CHGNet 0.3.0 (machine-learned potential) gives CaTiO2Se (Amm2) a volume of 16.9 Å³ per atom.

GGA-PBE gives HfSnTiN3 (P3m1) a volume of 13.6 Å³ per atom.

Stillinger-Weber (force field) gives Cd3STe2 (Cm) (under biaxial strain of -2.4% in the (001) plane) a volume of 29.8 Å³ per atom.

PET-OMat-S (machine-learned potential) gives RuPd2NiSi4 (Pm) a volume of 13.9 Å³ per atom.

MACE-MPA-0 (machine-learned potential) predicts that Ta6NbC7 (R-3m) (P = 3 GPa) has a volume of 11.1 Å³ per atom.

r²SCAN predicts that LaIrP (I41md) (-1.5% biaxial strain in the (110) plane) has a volume of 20.4 Å³ per atom.

WC gives WMoC (P3m1) (-3% strain applied along the [1-100] axis) a volume of 12.2 Å³ per atom.

GGA-PBE predicts that MnFeTe2 (P-3m1) (+1% uniaxial strain along [0001]) has a volume of 19.9 Å³ per atom.